DFT results

Compound, Symmetry, Theory, Permittivity at 633 nm (ε1), Permittivity at 633 nm (ε2)
Ni2Ru2Ir5, No. 2, r²SCAN, -29, 38
CeIr2Si2, No. 139, r²SCAN, 6.0, 20
NbV2Fe3, No. 123, r²SCAN, -0.81, 20
SrPd2ZnGa, I-4m2, r²SCAN, -13, 11
ErPdSi, No. 59, r²SCAN, 3.6, 16
Ba6O3NF2, No. 12, r²SCAN, 2.8, 0.82
Y2ScZrN4, No. 10, r²SCAN, 1.6, 0.43
BaNi4Bi12, Im-3, r2SCAN+rVV10, -9.9, 24
La2Ni6GaSi, No. 12, r²SCAN, -9.4, 19
CaScNi2Al4, No. 38, r²SCAN, 0.13, 19
Ca2InSi, No. 38, r²SCAN, 5.2, 22
YZr4Co5, P4/mmm, r²SCAN, 10, 17